Within r2SCAN+rVV10, SiH₃(NiPr₂) on CH₃-terminated Si(111), all top-layer Si dangling bonds capped by CH₃ (undissociated, 0.87 molecules/nm²) is found to have a surface distortion energy of 0.00 eV, an energy cost of distorting the adsorbate from its free geometry to its adsorbed geometry of 0.00 eV, an E_int between the deformed adsorbate and surface of -0.42 eV and an E_ads,nl (nonlocal dispersion part of the adsorption energy) of -0.32 eV.
Within r2SCAN+rVV10, NEt3 adsorbed on Si0.5Ge0.5(100)-(2×1), with one H on each dimer atom (undissociated, 0.82 molecules/nm²) (remark: one random arrangement of the alloy) is found to have a surface distortion energy of 0.00 eV, an energy cost of distorting the adsorbate from its free geometry to its adsorbed geometry of 0.02 eV, an E_int between the deformed adsorbate and surface of -0.43 eV and an E_ads,nl (nonlocal dispersion part of the adsorption energy) of -0.33 eV.
Mo(CO)₆ on H-precovered Co(0001) at one monolayer, H in fcc hollows (undissociated, 1.19 molecules/nm²) was studied in r2SCAN+rVV10, where its surface distortion energy equals 0.00 eV, its energy cost of distorting the adsorbate from its free geometry to its adsorbed geometry equals 0.01 eV, its E_int between the deformed adsorbate and surface equals -0.45 eV and its E_ads,nl (nonlocal dispersion part of the adsorption energy) equals -0.40 eV.
AlEt3 adsorbed on bare Ti(0001) (undissociated, 0.84 molecules/nm²) was studied in r2SCAN+rVV10 (remark: the slab's magnetism is unchecked; the slab's magnetism is probably much exaggerated; at best metastable, as a reacted form is lower in r2SCAN+rVV10), where its surface distortion energy equals 0.53 eV, its energy cost of distorting the adsorbate from its free geometry to its adsorbed geometry equals 2.98 eV, its E_int between the deformed adsorbate and surface equals -5.88 eV and its E_ads,nl (nonlocal dispersion part of the adsorption energy) equals -0.70 eV.
Within r2SCAN+rVV10, adsorbed N₂O on clean InP(110) (undissociated, 0.68 molecules/nm²) (remark: at best metastable, as a reacted form is lower in r2SCAN+rVV10) is found to have a surface distortion energy of 0.01 eV, an energy cost of distorting the adsorbate from its free geometry to its adsorbed geometry of 0.00 eV, an E_int between the deformed adsorbate and surface of -0.40 eV, an E_ads,nl (nonlocal dispersion part of the adsorption energy) of -0.14 eV, a ΔE_ZPE on adsorption of 0.02 eV and a highest harmonic vibrational frequency of the adsorbate of 2370 cm⁻¹.
Within r2SCAN+rVV10, H2S adsorbed on β-Si3N4(0001) with 6.0 OH and 6.0 NH per nm² (coverage 0.67 per nm², intact) (remark: the surface is metastable, as it has a lower form) is found to have a surface distortion energy of 0.11 eV, an energy cost of distorting the adsorbate from its free geometry to its adsorbed geometry of 0.00 eV, an E_int between the deformed adsorbate and surface of -0.44 eV, an E_ads,nl (nonlocal dispersion part of the adsorption energy) of -0.12 eV, a ΔE_ZPE on adsorption of 0.06 eV and a highest harmonic vibrational frequency of the adsorbate of 2662 cm⁻¹.
Within r2SCAN+rVV10, SiH2(NHtBu)2 adsorbed on TiN(111), with a full layer of O in the places of the next N, and H on one O in three (coverage 0.62 per nm², intact) (remark: an idealized termination) is found to have a surface distortion energy of 0.17 eV, an energy cost of distorting the adsorbate from its free geometry to its adsorbed geometry of 0.28 eV, an E_int between the deformed adsorbate and surface of -1.72 eV and an E_ads,nl (nonlocal dispersion part of the adsorption energy) of -0.72 eV.
H₂O on α-cristobalite SiO₂(101) with 4.9 Si-CH₃/nm² (undissociated, 0.61 molecules/nm²) was studied in r2SCAN+rVV10, where its surface distortion energy equals 0.04 eV, its energy cost of distorting the adsorbate from its free geometry to its adsorbed geometry equals 0.01 eV, its E_int between the deformed adsorbate and surface equals -0.45 eV, its E_ads,nl (nonlocal dispersion part of the adsorption energy) equals -0.12 eV, its ΔE_ZPE on adsorption equals 0.09 eV and its highest harmonic vibrational frequency of the adsorbate equals 3799 cm⁻¹.